Calculations on Cl|Si2Ge4|H with 3.6×10¹² electrons per cm² with Quantum ESPRESSO (PBE, charged gate) yield a gate voltage of -0.0444 V and a capacitance-equivalent thickness (CET) of 1.71 nm.

With r²SCAN+rVV10, we obtain for ferroelectric NaNO2 a magnetic moment per atom of 0.00 μB per atom.

Calculations on BaPtGe (P213) with r²SCAN+rVV10 yield a magnetic moment per atom of 0.00 μB per atom.

Calculations on BAs–BP alloy (25% BP) doped with Si to 10^19 cm⁻³ and grown at 880 °C at anion share 0.2 with VASP (PBEsol with hybrid band edges) yield a log10 of the hole concentration in cm⁻³ of 18.97, an acceptor ionization energy E_A of 0.0552 eV and a supersaturation Δμ of 0.134 eV.

With r²SCAN+rVV10, we obtain for orthorhombic Cd2PdF6 (Cmce) a D_calc of 6.36 g/cm3, a decomposition energy ΔE_d (compound minus competing phases) of 23 meV atom⁻¹ and a cohesive energy of 3.52 eV/atom.

With rev-vdW-DF2, we obtain for trigonal Y2NBr2 (P-3m1) (spin-restricted) a D_calc of 5.27 g/cm3 and a density of states at the Fermi level of 0.295 per eV per atom.

With r²SCAN, we obtain for orthorhombic TbPtAl2 (Cmcm) a D_calc of 8.88 g/cm3, a decomposition energy ΔE_d (compound minus competing phases) of -20 meV atom⁻¹ and a density of states at the Fermi level of 0.34 per eV per atom.

With r²SCAN+rVV10, against HSE06's band edges, we obtain for an As_Se center in orthorhombic YAgSe2 (Pnma) an acceptor CTL w.r.t. VBM of 0.72 eV and a depth of the deepest CTL from the closest band edge of 0.72 eV.

With r²SCAN, we obtain for tetragonal HoNi4Sb2 (P4_2/mnm) (remark: 4f moments left out) a magnetic moment per atom of 0.00 μB per atom.

Calculations on rhombohedral Na2GeTeO6 (R3) with r²SCAN yield an E_ST (hole) of 1.01 eV and an energy of the self-trapped hole level above the valence band maximum of 2.75 eV.

With r²SCAN, we obtain for orthorhombic ThOsGe2 (Immm) a ΔE_f of -0.59 eV/atom.

With r²SCAN, we obtain for rhombohedral Sm2PaPO4 (R-3m) a cell volume per atom of 16.2 Å³/atom.

With HSE (33% exact exchange) defect energies in mass action, we obtain for GaP:Be ([Be] = 10^18.8 cm⁻³, growth temperature 1000 °C, anion share 0.5) a log10 of the hole concentration in cm⁻³ of 18.80 and a supersaturation Δμ of -0.292 eV.

Calculations on monoclinic Sr2ThC6 (100) (C2/c) with r²SCAN+rVV10 yield a work function Φ of 3.85 eV.

Calculations on {Ca9Lu3}[Al8](Si9Al3)O48:Ce with GGA-PBEsol yield a host lattice constant of 11.851 Å.

Calculations on the −2%-strained Pt/Ru(0001) surface at 10000 Pa and 250 °C with RPBE (remark: counted from water less hydrogen) yield an energy of oxygen in the adsorbed state of 2.40 eV.

Calculations on ReRh2Pt (P4mm) with GGA-PBEsol yield a D_calc of 17.29 g/cm3 and a density of states at the Fermi level of 1.05 per eV per atom.

Calculations on Si: the Si(001) surface with 1 N and 1 H added, and 3 Si removed, structure ced2f1 with our DFT code (PBEsol) yield a net change in energy since the start of -0.42 eV.

Calculations on tetragonal Sr2HfZrSb2 (P-4m2) with r²SCAN+rVV10 yield a D_calc of 6.62 g/cm3, a decomposition energy ΔE_d (compound minus competing phases) of 126 meV atom⁻¹, a cohesive energy of 4.50 eV/atom and a density of states at the Fermi level of 0.33 per eV per atom.

With r²SCAN, we obtain for CuPt2S4 (Fd-3m) a magnetic moment per atom of 0.00 μB per atom.

With r²SCAN (on a learned potential's structures, which DFT didn't relax again where its forces were small, with any size correction from that potential's own relaxations), we obtain for ZnCo2O4 (Fd-3m) (ion: Zn, by: vacancy, directions: 3) a 3D Zn vacancy migration barrier of 0.60 eV.

Calculations on a H_i center in cubic Li2Po (Fm-3m) with r²SCAN, against HSE06's band edges yield a donor ionisation energy (E_C − E_D) of 1.45 eV, an acceptor CTL w.r.t. VBM of 1.19 eV and a depth of the deepest CTL from the closest band edge of 1.19 eV.

With r²SCAN, we obtain for Ni2OsIr2Pt (P4/mmm) a ΔE_f of -0.02 eV/atom.

With r²SCAN, we obtain for orthorhombic Nd3Cu4Ge4 (121) (Immm) a work function Φ of 3.77 eV.

With r²SCAN+rVV10, we obtain for tetragonal ScIrBi (I4mm) a highest magnetic moment on any atom of 0.15 μ_B, a J_s of 0.00 T, an absolute DOS spin polarization at E_F of 3 % and a FM stabilisation energy against the most favourable competing order of 2 meV per magnetic atom.

Calculations on trigonal Na2Ca2Eu (P-3m1) with r²SCAN (remark: the magnetic order is undecided) yield a highest magnetic moment on any atom of 7.39 μ_B, a J_s of 0.46 T, an absolute DOS spin polarization at E_F of 37 % and a FM stabilisation energy against the most favourable competing order of 2 meV per magnetic atom.

With r²SCAN+rVV10, we obtain for tetragonal CuMg2GaSe4 (I-42m) a cell volume per atom of 23.7 Å³/atom.

With r²SCAN+rVV10, we obtain for CsCuAu2S2 (C2/m) a cell volume per atom of 22.8 Å³/atom.

With r²SCAN, we obtain for tetragonal Tl2SrTa2O7 (I4/mmm) a cell volume per atom of 15.2 Å³/atom.

Calculations on tetragonal BeGaAsI (I-4m2) with HSE06+D3 yield a cell volume per atom of 23.8 Å³/atom.

Calculations on cubic Ir2Sb (211) (Fd-3m) with GGA-PBE yield a surface energy γ of 0.06 J m-2.

With r²SCAN+rVV10, we obtain for orthorhombic GeRuSe (001) (Pbca) a surface energy γ of 0.99 J m-2.